At the HSE06 level, Cu on the Ga site (CuGa) in alpha-GaN (charge 0, spin 1, about Cs symmetry, nucleus: Ga with 4 N at 1.94 to 1.96 Å, 3.23 Å from the atom with the most spin) (remark: the isotropic part lacks core polarization) shows a ⁶⁹Ga principal hyperfine coupling constant (smallest in magnitude) of -17.9 MHz, a ⁶⁹Ga A-tensor eigenvalue of intermediate magnitude of -20.8 MHz and a ⁶⁹Ga A-tensor eigenvalue of largest magnitude of -22.0 MHz.